DFT results

Calculations on the first intermediate on the aqueous Si–N cleavage pathway for H3PO4-assisted water attack on the silicon nitride cluster Si(NH2)2F-NHSiH3 (3 further explicit waters, etchant at 1 mol/L, associative path; at this point: adduct) with ωB97M-V/SMD//B3LYP-D4 yield a Wiberg bond order between the central Si and the leaving N of 0.77, an IAO atomic charge at the Si centre of 1.81 e, an intrinsic atomic orbital (IAO) charge of the departing nitrogen of -1.17 e and a Si-O Wiberg bond order (new bond) of 0.50.

With r²SCAN+rVV10, we obtain for wurtzite AlN alloyed with In at 16.7% of the cation sites ((0001) layer biaxially strained by -2%, one Al40In8N48 quasirandom cell, no configurational averaging) (remark: this method missed its lab check) an ordinary component of the high-frequency dielectric tensor, E ⊥ c of 4.52 and an extraordinary component of the high-frequency dielectric tensor, E ∥ c of 4.79.